Computed values

## WYN3 (space group R3c), -3% uniaxial deformation along [11-20], cell otherwise fixed
DD-PBE0+SOC results
computed smallest direct gap: 2.011 eV

## Ga2In5Sb7 (space group I-4m2)
SG4 results
remark: doubtful: it includes the strain energy of another functional's geometry
energy of formation: 0.0 eV per atom

## CrV2S6 (space group P-31m)
r²SCAN+rVV10 results
energy of formation: -1.0 eV per atom

## LaCsTe2 (space group R3m)
r2SCAN results
lattice constant a: 4.747 Å
lattice constant c: 27.11 Å
density: 4.962 g/cm³
mean distance to the nearest neighbour: 3.408 Å
mean distance from Te to its 3 nearest neighbours: 3.264 Å

## Sr2LiNS (space group P4/mmm)
PET-OMat-S (machine-learned potential) results
elastic constant C44: 24.24 GPa
Poisson's ratio (Hill average): 0.214
longitudinal speed of sound in a polycrystal: 5.386 km/s
transverse speed of sound in a polycrystal: 3.248 km/s
elastic Debye temperature: 387.4 K

## Al5Ag (space group Pmmm)
HSE06 results
density of states within about 0.2 eV of the Fermi level: 0.277 states/eV per atom

## Ag2ThSr2S5 (space group C2/m)
MACE-MPA-0 (machine-learned potential) results
bulk modulus: 39 GPa

## InRu2Hf (space group Fm-3m)
PBEsol results
elastic constant C44: 100.9 GPa
Drude plasma energy (mean over directions): 4.154 eV
resistivity times mean free path, ρλ (mean over directions): 9.489 10⁻¹⁶ Ω m²
Poisson's ratio (Hill average): 0.317
longitudinal speed of sound in a polycrystal: 4.996 km/s
transverse speed of sound in a polycrystal: 2.584 km/s

## Al4Zn2Ce2SiGe (space group Amm2)
PBEsol results
volume: 18 Å³ per atom

## Mg3Hg2Se3Te2 (space group Cm)
r2SCAN results
mean electron mass: 0.14 electron masses

## SnMgPAs (space group I212121), at the lattice parameters of CdSnPAs
HSE06 results
computed band gap: 1.6 eV

## SnZrTe4 (space group I-4)
HISS+SOC results
computed smallest direct gap: 1.234 eV